DFT results

vitreous Y$_{2}$O$_{3}$, reaction Y-O + HF → Y-F + H-O of one molecule with one Y-O bond, one representative scissile bond (2.25 Å), attacked Y centre bound to 6 O, leaving-group O bound to 4 Y at 97°, 100° and 149° to the scissile bond by PBE0-D3(BJ) on r²SCAN+rVV10 geometries (remark: the same calculation in r2SCAN+rVV10 missed its lab check on reaction energies; a learned potential made the glass; other bonds change too; the search is unsure in glasses with a metal; the molecule falls apart with no barrier; the attacked bond doesn't fully break) => E(product) − E(empty glass) − E(free molecule) -0.71 eV
Ir (Fm-3m), off-center O on Ir's site by RPBE + defect scattering theory => specific residual resistivity (dilute limit) 5.16 μΩ cm per at.%